Q: What does r2SCAN+rVV10 give for Mn2GeSe4 olivine?
A: The shear modulus is 25 GPa and the tensile modulus is 65 GPa.

Q: What does r2SCAN give for Gd12Al20O47S in P1, triclinic?
A: The shear modulus is 103 GPa and the tensile modulus is 258 GPa.

Task: estimate the r2SCAN result for the copper niobium sulfide CuNbS2 in P6_3/mmc, hexagonal.
Answer: shear modulus 39 GPa and tensile modulus 104 GPa

Task: estimate the r2SCAN+U result for Cs2CoSiO4 in Cmc2_1, orthorhombic.
Answer: shear modulus 14 GPa and tensile modulus 37 GPa